Calculated properties

Task: estimate the HSE06 result for HfTiCoIn [P4mm] (remark: doubtful).
Answer: magnetic moment per atom 0.36 μB per atom